Simulation summary

compound  space group  case  method  result
MgZn2Te3  P3m1  -  rSCAN  volume 30.1 Å³/atom
TiPbLiH₆  I4̄m2  -  rSCAN  largest spin moment on one atom 0.491 μB
InGaSSe  P3m1  +1.2% biaxial strain in the (0001) plane  MACE-MPA-0+D3(BJ) (machine-learned potential)  volume 26.5 Å³/atom
Zr₂TiS₆  -  2D sheet, in-plane uniaxial ε = +1.2%, ⊥ shortest lattice translation  DFT-PBE  electron affinity 5.54 eV